When TiMo2ReS8 (#156) ((0001)-plane biaxial strain: +1%) is calculated with PBE+D3(BJ), the largest spin moment on one atom is 0.469 μB, the energy relative to the unstrained cell is 2.289 meV/atom and the mean in-plane stress, positive in tension is 2.269 GPa.
We ran PBE+U on pyrochlore manganese pyroantimonate and found that its largest spin moment on one atom is 4.660 μB.
When V3Zn2C (P4132) is calculated with PBE, the largest spin moment on one atom is 0.000 μB.
We ran PBE+U on Mg$_2$Fe$_2$SiO$_7$ (P-42$_1$m) and found that its largest spin moment on one atom is 4.190 μB.
When KCdMn$_2$F$_7$ (Imma) is calculated with r2SCAN, the largest spin moment on one atom is 4.610 μB.
We ran LDA on MgNiCr$_4$O$_8$ (F-43m) and found that its largest spin moment on one atom is 2.646 μB.
When VAl$_3$O$_6$ (Pc) is calculated with r2SCAN, the largest spin moment on one atom is 1.850 μB.
When MnAl$_2$Te$_4$ (Fmm2) (-1.6% (001) biaxial strain) is calculated with AM05+U, the largest spin moment on one atom is 4.489 μB.
We ran PBE on Ruddlesden–Popper Sr$_2$FeO$_3$F (+0.5% (001) biaxial strain) and found that its largest spin moment on one atom is 3.503 μB and its mean in-plane stress, positive in tension is 0.958 GPa.
When antiperovskite Fe$_3$GaN (AFM stacking of FM (111) layers) is calculated with PBE, the largest spin moment on one atom is 1.760 μB and the energy relative to the ferromagnetic start is 46.91 meV per Fe atom.
We ran revTPSS on cubic K2ReBr6 (Fm-3m) (remark: not the ground state) and found that its largest spin moment on one atom is 2.367 μB.
When LiCrMn$_3$O$_8$ (P-1) is calculated with HSE06, the largest spin moment on one atom is 2.968 μB.
We ran LDA on titanium(II) fluoride (Fm-3m) and found that its largest spin moment on one atom is 1.758 μB.
When Co$_3$CAs (Cmcm) is calculated with PBE, the largest spin moment on one atom is 0.000 μB.
When chromium orthoniobate (Cmcm) is calculated with PBE (remark: not the ground state), the largest spin moment on one atom is 2.957 μB.
We ran PBE+U on Cs$_3$Mn$_2$O$_4$ (Fddd) and found that its largest spin moment on one atom is 4.370 μB.